DFT results

formula, symmetry, system, functional, remark, result
GaN, -, "H_i-N_i, charge 0, C1 symmetry, local vibrational mode: the 8th highest of 8, in a phonon gap", DFT-r2SCAN, "its lab check passed, but had no case like this", harmonic frequency shift on replacing the defect's hydrogen with deuterium -7.6 cm^-1; harmonic frequency ratio r = ω(H)/ω(D) for deuterium substitution of the defect's hydrogen 1.018; change in harmonic vibrational frequency on ¹⁵N labelling of the ¹⁴N atom of the defect -1.7 cm^-1; ν_harm(¹⁵N) − ν_harm(¹⁴N) for substitution of one N at a distance of 1.02 Å from the defect H -7.4 cm^-1
"Ca and Si co-doped wurtzite AlN (8.33% and 8.33% of cation sites, respectively)", -, "(0001) film at 0% biaxial strain, one quasi-random Al40Ca4Si4N48 cell", DFT-r2SCAN, not checked against measurements, static relative permittivity εr normal to c at constant strain 8.41; static relative permittivity εr along c at constant strain 9.96
RuAl(110) (CsCl structure type) covered by a thin melt-quenched SiOCH overlayer, -, "layer of 57 atoms per nm², mean of 2 samples, 101 Å² surface cell", r²SCAN + Boltzmann transport, this method missed its lab check on pure metals; a learned potential made the layer, "non-specularity 1 − p of electron scattering (0 if specular) 0.650; thickness-normalized surface resistivity contribution, Δρ·t per surface, thick film, current-direction average 7.09 μΩ cm nm; (ρ_film − ρ0)·t/2 for a thick film with two identical surfaces, j ∥ [001] 3.29 μΩ cm nm; (ρ_film − ρ0)·t/2 for a thick film with two identical surfaces, j ∥ [1-10] 10.87 μΩ cm nm"
hydrogenated amorphous silicon carbonitride (SiCN:H) with 39% H (modelled as Si36N22C28H54), -, "reaction Si-N + HCl → Si-Cl + H-N of one molecule with one Si-N bond, at one 1.79 Å bond picked for a low product and as typical, with the attacked Si bonded to 4 N, and the leaving N to 3 Si at angles of 112° and 127° to the bond", PBE0-D3(BJ) on r²SCAN+rVV10 geometries, the glass is a bond-switching model; the highest of 3 saddles; a higher saddle may lie on the way, calculated Eg(Γ) at the transition state 5.44 eV
GaSb, F-43m, "full 60° dislocation, Burgers vector 1/2⟨110⟩, line along ⟨110⟩, glide plane (111), core structure: Ga core: glide set, with a 5/7 ring and a single period; Sb core: glide set, with a 5/7 ring and its core atoms paired along the line, dipole array with cores 21 Å apart", DFT-r2SCAN, the same calculation in HSE06 missed its lab check, "highest occupied level relative to the bulk VBM, over both cores (bulk band gap 0.42 eV) 0.11 eV; E_LUMO − E_VBM(bulk), lowest over both cores (bulk Eg = 0.42 eV) 0.24 eV"
the reaction Ti(CH3CH(CH3)O)3N* + H* → Ti(CH3CH(CH3)O)2N* + CH3CH(CH3)OH* on N/Ti-terminated TiN(100), -, -, harmonic transition-state theory on optB88-vdW//rev-vdW-DF2, "the same calculation in rev-vdW-DF2 missed its lab check on barriers; the saddle is only one stage's, and another may be higher; DFT didn't follow the whole path", "log10 k_fwd (s⁻¹ per site, unit coverages) at 200 °C -2.9; log10 k_fwd (s⁻¹ per site, unit coverages) at 300 °C -0.1; log10 k_fwd (s⁻¹ per site, unit coverages) at 400 °C 1.8; log10(k_rev/s⁻¹) at 300 °C, per site at unit coverages 9.8"
the reaction SiH2CH3* → CH3* + SiH2* on Mo(110), -, -, rev-vdW-DF2, this method missed its lab check, barrier height from the adsorbed reactant to the transition state 1.03 eV
the reaction SiHN(CH3)2* → N(CH3)2* + SiH* on Si-terminated TiSi(210) (axes b < c < a), -, -, RPBE//rev-vdW-DF2, -, barrier height from the adsorbed reactant to the transition state 0.92 eV
InN, -, "Mg_In, charge -1, no free-carrier scattering, 1e20 defects/cm³, averaged over directions", HSE06 (partly with r²SCAN force constants) + T-matrix and Boltzmann transport, the same calculation in r2SCAN missed its lab check on dopants that give free carriers; the defect's scattering is probably a little low, "κL (300 K, boundary MFP 20 nm) 10.4 W m⁻¹ K⁻¹; κL (300 K, boundary MFP 100 nm) 23.1 W m⁻¹ K⁻¹; κL (300 K, boundary MFP 1000 nm) 45.7 W m⁻¹ K⁻¹"
pristine m-HfO2(-111), -, "ordered monolayer of the amine C10H6F17N (R-NH2 → RNH2*, R = 1H,1H,2H,2H-perfluorodecyl), 2.29 molecules per nm², 1 per cell", rev-vdW-DF2, this kind of calculation missed its lab check; such tilts were far too large, tail-group tilt (from surface normal) 56 degrees
adsorbate-free Ir (111) facet, -, "Ru atom (in C10H8Ru; bonded to 10 C, and to 2 Ir of the surface) of reacted RuCp2 (split into C10H8Ru (on Ir) and 2 × H (on Ir)), coverage 0.98 per nm²", r²SCAN+rVV10, other products may be lower, shortest Ru-C bond distance 2.18 angstrom; maximum Ru–C bond length 2.27 angstrom; minimum Ru–Ir bond distance to the substrate 3.14 angstrom; longest Ru–Ir bond length to the surface 3.15 angstrom; height h above the top non-H atom of the adsorbate-free slab 2.9 angstrom
clean TiSi2(001) with the C54 structure, -, "reaction Hf(NMe2)4 → C8H23HfN4* + H* (by C-H scission; Hf(NMe2)4 = tetrakis(dimethylamido)hafnium) at a full inhibitor layer of bis(dimethylamino)dimethylsilane (bound by SiMe2(NMe2)2 → SiC4H12N* + C2H6N*; 1.3 per nm²), 1.57 nm² cell", rev-vdW-DF2//r²SCAN+rVV10, not checked against measurements; the slab has a lower form, "transition-state energy relative to the separated reactants 0.97 eV; energy barrier with respect to the adsorbed state 1.58 eV; transition-state destabilization by the inhibitor (positive if raised), inhibited minus uninhibited surface at their respective best sites 3.23 eV"
gas-phase reaction SbH2Cl → SbH2 + Cl, -, -, PBE0-D3(BJ), -, reactant Sb-Cl distance to the leaving group 2.357 angstrom; total Mayer-Wiberg bond order to the leaving ligand 0.85; relaxed bond stiffness (inverse compliance) of the bond being cleaved 213 N/m; Bader fragment charge of the leaving ligand before dissociation -0.56 e; electronic dissociation energy to frozen fragments 326 kJ/mol
CoSi, P2_13, "freestanding [110]-oriented nanowire, 0.42 nm in diameter,, 8 atoms per repeat, as Co4Si4, in a competing spin state with moments of up to 1.52 μB that sum to 4.69 μB", RPBE on rescaled r²SCAN geometries, not checked against measurements; partly reconstructed from the ideal cut; another spin state competes, area-normalized axial ballistic conductance of the wire at 300 K 0.510 ×10¹⁵ S/m²
amorphous TiO2 with 4.1 OH per nm², -, "reaction O-H* + Ru(tmm)(CO)3 → O-Ru(CO)3(tmm·H)* (Ru(tmm)(CO)3 = tricarbonyl(trimethylenemethane)ruthenium) at a full inhibitor layer of butanethiol (bound by BuSH + OH* → C4H9S* + H2O; 2.7 per nm²), 1.46 nm² cell, gas at 10 Pa", transition-state theory on r²SCAN+rVV10, "not checked against measurements; a higher saddle may lie on the way; a surface atom is drawn up, over an unknown barrier; an unconfirmed saddle; one patch of a glass that a learned potential made; the product can fall back, so it assumes a further step that takes 1 s; with estimated vibrations", "log10 of the net turnover frequency in s⁻¹ at 150 °C, neglecting competing reactions -13.7; log10 of the net turnover frequency in s⁻¹ at 250 °C, neglecting competing reactions -11.7; log10 of the net turnover frequency in s⁻¹ at 350 °C, neglecting competing reactions -11.9"
Rh self-diffusion along the coincidence interface of Rh(111) with Si-terminated 3C-SiC(111), -, "matched at 4:3 surface cells, rotated by 30°, SiC strained by 0.7% and 0.7%", DFT-r2SCAN, this method missed its lab check; an idealized interface; may depend on the cell's width, "formation energy of a Rh vacancy, E_f^vac 1.43 eV"